Calculated properties

crystal & space group & theory & result \\
\hline
calcium palladium copper phosphide Ca$_2$Pd$_2$Cu$_4$P$_5$ & I4/mmm & r²SCAN & interband ε2 (0.5 eV) 34; interband ε2 (0.75 eV) 23; interband ε2 (1 eV) 18; interband ε2 (1.25 eV) 11; interband ε2 (1.5 eV) 7.4; interband ε2 (2 eV) 9.2 \\
intermetallic RuIrZnGa & F$\bar{4}$3m & r²SCAN & electrons per atom (filled shells, Ga 4s) 1.2; band centre from the Fermi level (filled shells, Ga 4s) -7.44 eV; electrons per atom (filled shells, Ga 4p) 2.4; band centre from the Fermi level (filled shells, Ga 4p) -4.09 eV \\